With r2SCAN, we obtain for GaAl3InSb5 (Pm, no. 6) (remark: doubtful: it includes the strain energy of another functional's geometry) a formation energy per atom of -0.23 eV/atom.